DFT results

We ran r²SCAN on Br3 Ca1 I1 K2 (#8) (+2% strain applied along the [010] axis) and found that its lowest optical-branch frequency at the BZ center (negative for an imaginary mode) is 42.16 cm-1, its orientationally averaged electronic relative permittivity ε_r,∞ is 2.878 and its static refractive index n(0) averaged over directions is 1.696.